Simulation summary

Compound, Symmetry, Case, Method, Result
trigonal NaLiZnO2, P3m1, -1.2% strain applied along the [0001] axis, HSE06, calculated direct band gap 3.404 eV; orientationally averaged effective hole mass (harmonic average) 1.200 m0; strain-induced change in total energy 0.629 meV/atom; axial stress under uniaxial loading (tensile positive) -1.420 GPa
orthorhombic Mn3Pt2PdNi2, Pmmm, -, LDA, DOS near E_F (about ±0.2 eV) 0.770 states/eV per atom; spin polarization around the Fermi energy 22.54 %; maximum local spin moment 3.365 μB